{"compound": "L12 VPt3", "method": "SCAN", "electronic DOS in a window of about ±0.4 eV centered on the Fermi energy [states/eV per atom]": 0.800, "spin polarisation near the Fermi level [%]": 48.82, "largest atomic spin magnetic moment [μB]": 1.698, "experiment": "VPt3 (phase not stated): ordered moment 1 μB (for V, 1.7 K, atomically ordered)"}
{"compound": "Sn3Pb3C4Ge2", "space_group": "Cm", "method": "PBEsol", "electronic DOS in a window of about ±0.4 eV centered on the Fermi energy [states/eV per atom]": 0.173, "GH [GPa]": 40.63, "polycrystalline Young's modulus (Hill) [GPa]": 104.0, "frequency of the highest optical mode at Γ in the computed cell [1/cm]": 552.4, "E_mix (ref. Pb3C2Ge and Sn3C2Ge, both Imm2) [meV atom⁻¹]": 3.853, "Poisson's ratio νH in the Hill approximation": 0.280}
{"compound": "ordered Ta0.5Nb0.5PtS3Se", "space_group": "Cm", "method": "PBEsol", "electronic DOS in a window of about ±0.4 eV centered on the Fermi energy [states/eV per atom]": 0.421}
{"compound": "tungsten hafnium molybdenum sulfide (WHfMo2S8)", "space_group": "P-6m2", "method": "vdW-DF-cx", "electronic DOS in a window of about ±0.4 eV centered on the Fermi energy [states/eV per atom]": 0.113}
{"compound": "Rh5Sn", "space_group": "Cmmm", "method": "PBEsol", "remark": "doubtful: it relaxed to a cell whose proportions differ from the given one's by over 8%", "electronic DOS in a window of about ±0.4 eV centered on the Fermi energy [states/eV per atom]": 1.182}
{"compound": "Al4N2AsSb", "space_group": "Pmm2", "method": "WC", "electronic DOS in a window of about ±0.4 eV centered on the Fermi energy [states/eV per atom]": 0.196}
{"compound": "gold silver indium antimonide (Au2Ag8InSb)", "space_group": "C2/m", "method": "HSE06", "remark": "doubtful", "electronic DOS in a window of about ±0.4 eV centered on the Fermi energy [states/eV per atom]": 0.213}
{"compound": "CdNSe2S", "space_group": "P-1", "method": "optB88-vdW", "electronic DOS in a window of about ±0.4 eV centered on the Fermi energy [states/eV per atom]": 0.197}
{"compound": "Nb10FeRe intermetallic", "space_group": "I4/mmm", "method": "r2SCAN", "electronic DOS in a window of about ±0.4 eV centered on the Fermi energy [states/eV per atom]": 0.947, "spin polarisation near the Fermi level [%]": -0.17, "largest atomic spin magnetic moment [μB]": 2.179}
{"compound": "MnPb2 intermetallic", "space_group": "I4/mcm", "method": "rev-vdW-DF2", "remark": "not the ground state", "electronic DOS in a window of about ±0.4 eV centered on the Fermi energy [states/eV per atom]": 0.794, "spin polarisation near the Fermi level [%]": -30.71, "largest atomic spin magnetic moment [μB]": 3.251}
{"compound": "magnesium hafnium nitride (MgHf2N)", "space_group": "C2/m", "method": "HSE06", "electronic DOS in a window of about ±0.4 eV centered on the Fermi energy [states/eV per atom]": 0.374}
{"compound": "LaPd2Au2Ag intermetallic", "space_group": "Imm2", "method": "PBEsol", "electronic DOS in a window of about ±0.4 eV centered on the Fermi energy [states/eV per atom]": 0.255, "frequency of the highest optical mode at Γ in the computed cell [1/cm]": 252.2}
{"compound": "Ni4Mg3In5 intermetallic", "space_group": "P-43m", "system": "using the Pt4Mg3In5 cell parameters", "method": "HISS", "electronic DOS in a window of about ±0.4 eV centered on the Fermi energy [states/eV per atom]": 0.432}
{"compound": "hafnium arsenide (Hf3As4)", "space_group": "I-43d", "method": "PBEsol", "electronic DOS in a window of about ±0.4 eV centered on the Fermi energy [states/eV per atom]": 0.211}
{"compound": "Nb2IrAl3 intermetallic", "space_group": "P63/mmc", "method": "PBEsol", "electronic DOS in a window of about ±0.4 eV centered on the Fermi energy [states/eV per atom]": 0.529}
{"compound": "Cu3AgBr4Cl4", "space_group": "C2/m", "method": "OFR2", "electronic DOS in a window of about ±0.4 eV centered on the Fermi energy [states/eV per atom]": 0.410, "spin polarisation near the Fermi level [%]": -31.43, "largest atomic spin magnetic moment [μB]": 0.501}
{"compound": "SrCo3O4", "space_group": "P4/mmm", "method": "PBEsol", "electronic DOS in a window of about ±0.4 eV centered on the Fermi energy [states/eV per atom]": 1.022, "spin polarisation near the Fermi level [%]": -78.06, "frequency of the highest optical mode at Γ in the computed cell [1/cm]": 593.8, "largest atomic spin magnetic moment [μB]": 1.618}
{"compound": "Ca2La4Pd3Pt3", "space_group": "I4/mmm", "method": "r2SCAN", "electronic DOS in a window of about ±0.4 eV centered on the Fermi energy [states/eV per atom]": 0.530}
{"compound": "Ta2ZrSi3C6", "space_group": "P3m1", "method": "HSE12s", "electronic DOS in a window of about ±0.4 eV centered on the Fermi energy [states/eV per atom]": 0.267}
{"compound": "hafnium titanium indium carbide (HfTi2InC)", "space_group": "P4/mmm", "method": "HSE06", "electronic DOS in a window of about ±0.4 eV centered on the Fermi energy [states/eV per atom]": 0.526}
{"compound": "molybdenum ruthenium rhodium silicide (MoRuRhSi)", "space_group": "I4/mmm", "method": "r²SCAN+SOC", "electronic DOS in a window of about ±0.4 eV centered on the Fermi energy [states/eV per atom]": 0.383}
{"compound": "ordered WIn0.5Ga0.5O4", "space_group": "Imm2", "system": "under 1.5 GPa pressure", "method": "LAK", "electronic DOS in a window of about ±0.4 eV centered on the Fermi energy [states/eV per atom]": 0.441}
{"compound": "gallium antimonide (Ga2Sb)", "space_group": "P63/mmc", "method": "r2SCAN", "electronic DOS in a window of about ±0.4 eV centered on the Fermi energy [states/eV per atom]": 0.330, "frequency of the highest optical mode at Γ in the computed cell [1/cm]": 133.4}
{"compound": "ordered Sr0.5Ca0.5PdAu4", "space_group": "Imm2", "method": "WC", "electronic DOS in a window of about ±0.4 eV centered on the Fermi energy [states/eV per atom]": 0.278}